Computed values

O6Sn2V (P4_2/mnm)
functional: PBEsol
remark: not the ground state
mean atomic volume: 11.4 Å^3/atom

Fe3Ir (P4/mmm), +3.6% biaxial strain in the (001) plane, other dimensions held
functional: TM
near-Fermi-level density of states (DOS, window half-width ≈ 0.2 eV): 0.556 states/eV per atom
spin polarisation near the Fermi level: -17.52 %
maximum local spin moment: 2.867 Bohr magnetons
E_strained − E_unstrained: 45.15 meV atom⁻¹
direction-averaged in-plane stress σip (positive for tension): 15.21 GPa

Al2SeSi (R-3m)
functional: r2SCAN
formation energy per atom: -0.13 eV/atom

Br8Sn3 (P2_1/c)
functional: r²SCAN+rVV10
compression modulus: 18 GPa

bismuthinite (Bi2S3) (Pnma)
functional: PBE0
calculated E_gap: 2.70 eV
lab value: band gap = 1.3 eV (orthorhombic)

Ge6SSe2Te3 (C2/m), at 1 GPa
functional: LDA
calculated minimum vertical band gap: 0.174 eV

Co2PuSi2 (Fmmm)
functional: PBEsol
near-Fermi-level density of states (DOS, window half-width ≈ 0.4 eV): 1.718 states/eV per atom
maximum local spin moment: 4.626 Bohr magnetons

Mg4Sn3GeAs8 (P1)
functional: PBEsol
hole effective mass mh* harmonically averaged over directions: 0.169 m_e

C52H32N6 (P-1), pressure: 0.5 GPa
functional: SCC-DFTB+LJ (tight binding)
calculated E_gap: 1.81 eV

SrCu2GeSe4 (I-42m)
functional: TM
mean atomic volume: 22.7 Å^3/atom

Be3Mg2SSe4 (R3m)
functional: PET-OMat-S (machine-learned potential)
compression modulus: 59 GPa

FePd3Pt5 (Imm2), ISPIN = 1
functional: r2SCAN
mean atomic volume: 14.6 Å^3/atom

AlClO, 2D slab
functional: HSEsol
ionisation energy: 8.90 eV

BeHg3S4 (I-42m)
functional: GLLB-SC
hole effective mass mh* harmonically averaged over directions: 0.273 m_e

Co7Rh (Fm-3m), (001) in-plane biaxial strain of +4.5%
functional: PBEsol
mass density: 9.520 g/cc
mean nearest-neighbor separation: 2.478 Å
shortest Rh–neighbor distance in the first coordination shell: 2.478 Å
maximum distance from Rh to its first-shell neighbors: 2.602 Å
out-of-plane strain normal to (001): -5.767 %

AlCoRuZr (F-43m)
functional: r2SCAN
mean atomic volume: 14.5 Å^3/atom

Ni4PdPt3 (Pmm2)
functional: AM05
remark: doubtful: it includes the strain energy of another functional's geometry
formation energy per atom: -0.01 eV/atom

Al2RuTi (F-43m)
functional: PBEsol
conduction-band effective mass: 0.42 m_e

Se4Te2VW2 (P3m1)
functional: HSE06
magnetic moment: 0.11 μB per atom

Co2In3 (P-3m1)
functional: PBEsol
formation energy per atom: 0.02 eV/atom

Ge2H6O2S (Cmcm), -2.25% uniaxial strain along [010], other dimensions held
functional: HSE06+D3
calculated minimum vertical band gap: 4.304 eV
hole effective mass mh* harmonically averaged over directions: 1.501 m_e

Zn2Si2P3Bi (C2)
functional: HSE06
remark: doubtful
conduction-band effective mass: 0.27 m_e

CuNi2 (P2/m)
functional: r2SCAN
near-Fermi-level density of states (DOS, window half-width ≈ 0.2 eV): 0.898 states/eV per atom
spin polarisation near the Fermi level: -63.52 %
maximum local spin moment: 0.677 Bohr magnetons

Cu8Ga (I4/mmm)
functional: r2SCAN
mass density: 9.073 g/cc
mean nearest-neighbor separation: 2.526 Å
a-axis length: 7.623 Å
c-axis lattice parameter: 3.641 Å
average of the 12 shortest interatomic distances from the Ga site: 2.564 Å